With HSE12s, we obtain for La$_2$RhPd [P4/mmm, No. 123] (remark: doubtful) a mean carrier speed at the Fermi energy of 5.012 10⁵ m/s.
With r2SCAN, we obtain for Ir3Co [Pm-3m] (on the lattice of Ir3Rh) (remark: doubtful) a mean carrier speed at the Fermi energy of 4.005 10⁵ m/s.
With r2SCAN, we obtain for AuPd [I4$_1$/amd, No. 141] (fixed PtPd cell) (remark: doubtful) a mean carrier speed at the Fermi energy of 3.919 10⁵ m/s.
Calculations on MoAg3 [Pmmm] with r2SCAN (remark: doubtful) yield a mean carrier speed at the Fermi energy of 3.700 10⁵ m/s.
With PBEsol, we obtain for CaPtLi$_2$ [P4/mmm, No. 123] (fixed CaPtAu$_2$ cell) (remark: doubtful) a mean carrier speed at the Fermi energy of 5.195 10⁵ m/s.
With HISS, we obtain for Ba$_2$PdCu [R3m, No. 160] (remark: doubtful) a mean carrier speed at the Fermi energy of 4.570 10⁵ m/s.
Calculations on ZrPd [P4/nmm, No. 129] with HSE06 (remark: doubtful) yield a mean carrier speed at the Fermi energy of 3.189 10⁵ m/s.
With AM05, we obtain for L12 Pt$_3$Ag [Pm$\bar{3}$m, No. 221] (remark: doubtful) a mean carrier speed at the Fermi energy of 4.072 10⁵ m/s.